First-principles data

- Y₂MnNi₃Ga₄ (P4̄m2, tetragonal): PBEsol+DMFT largest lasting magnetic moment of any d shell in the paramagnetic regime 3.230 μ_B, max. instantaneous d moment 3.453 μ_B
- CoAgCu (P2/m): PBEsol+DMFT largest lasting magnetic moment of any d shell in the paramagnetic regime 1.397 μ_B, max. instantaneous d moment 1.786 μ_B, quasiparticle mass enhancement 1/Z 4.039
- LiLa2FeO6 (R-3): PBEsol+DMFT (remark: not the ground state) largest lasting magnetic moment of any d shell in the paramagnetic regime 2.842 μ_B, max. instantaneous d moment 3.110 μ_B
- CaCrNiP₂ (F222, orthorhombic): PBEsol+DMFT largest lasting magnetic moment of any d shell in the paramagnetic regime 0.581 μ_B, max. instantaneous d moment 2.031 μ_B, quasiparticle mass enhancement 1/Z 1.406
- VCrFeSi (F4̄3m, cubic): PBEsol+DMFT largest lasting magnetic moment of any d shell in the paramagnetic regime 0.437 μ_B, max. instantaneous d moment 1.909 μ_B
- ordered Ta₀.₆Nb₀.₄ (I4/mmm, tetragonal): PBEsol+DMFT largest lasting magnetic moment of any d shell in the paramagnetic regime 0.140 μ_B, max. instantaneous d moment 1.736 μ_B
- YSc2Ni3 (P4/mmm), (110) surface, 4.5 Å film: PBEsol+DMFT largest lasting magnetic moment of any d shell in the paramagnetic regime 0.027 μ_B, max. instantaneous d moment 1.005 μ_B, quasiparticle mass enhancement 1/Z 1.071
- CrHfCN (P3m1, trigonal), V_C⁰ defect (site 2 of 3), 48-atom cell: PBEsol+DMFT largest lasting magnetic moment of any d shell in the paramagnetic regime 2.698 μ_B, max. instantaneous d moment 3.081 μ_B
- L12 Ni₃Fe (Pm3̄m, cubic): PBEsol+DMFT largest lasting magnetic moment of any d shell in the paramagnetic regime 2.527 μ_B, max. instantaneous d moment 2.747 μ_B
- Zr₄NbC₅ (R3̄m, rhombohedral): PBEsol+DMFT largest lasting magnetic moment of any d shell in the paramagnetic regime 0.072 μ_B, max. instantaneous d moment 1.645 μ_B
- (001) oP10-CrB₄ surface, 8.5 Å film: PBEsol+DMFT largest lasting magnetic moment of any d shell in the paramagnetic regime 0.857 μ_B, max. instantaneous d moment 2.019 μ_B
- Ni₂B (I4/mcm, tetragonal), S_B defect, 1 in 8: PBEsol+DMFT largest lasting magnetic moment of any d shell in the paramagnetic regime 0.070 μ_B, max. instantaneous d moment 1.033 μ_B
- (101̄0) Nb₂CrFe₃ surface (P6₃/mmc, hexagonal), 8.3 Å film: PBEsol+DMFT largest lasting magnetic moment of any d shell in the paramagnetic regime 1.181 μ_B, max. instantaneous d moment 2.122 μ_B, quasiparticle mass enhancement 1/Z 1.704
- HfTi₂PtAu₂Al₃ (Amm2, orthorhombic): PBEsol+DMFT largest lasting magnetic moment of any d shell in the paramagnetic regime 0.149 μ_B, max. instantaneous d moment 1.626 μ_B, quasiparticle mass enhancement 1/Z 1.144
- Sr₂Ni₂Sn₂N (C2/m, monoclinic): PBEsol+DMFT largest lasting magnetic moment of any d shell in the paramagnetic regime 0.073 μ_B, max. instantaneous d moment 1.035 μ_B, quasiparticle mass enhancement 1/Z 1.190
- (112̄0) MnHgTe₂ surface (R3̄m, rhombohedral), 5.7 Å film: PBEsol+DMFT largest lasting magnetic moment of any d shell in the paramagnetic regime 3.652 μ_B, max. instantaneous d moment 3.789 μ_B